Computed values

formula	space group	case	method	remark	result
Zn2Ge	Fd-3m	on the lattice of Au2Ge	DFT (r2SCAN)	doubtful	density of states within about 0.2 eV of the Fermi level 0.339 states/eV per atom
cubic AgW intermetallic	Pm3̄m	-	DFT-PBEsol	-	density of states within about 0.2 eV of the Fermi level 1.230 states/eV per atom; mean Fermi velocity 3.849 10⁵ m/s
Fe2CoPtNi4	Pmmm	-	SCAN	-	density of states within about 0.2 eV of the Fermi level 0.385 states/eV per atom; spin polarisation near the Fermi level -28.88 %; largest spin moment on one atom 3.157 μB
tetragonal strontium calcium vanadium oxide SrCaVO₄	I4mm	+4.5% [110]/[001] shear strain	DFT (LDA)	-	density of states within about 0.2 eV of the Fermi level 0.329 states/eV per atom; spin polarisation near the Fermi level 69.83 %; largest spin moment on one atom 0.529 μB; energy relative to the unstrained cell 5.677 meV/atom; shear stress 3.417 GPa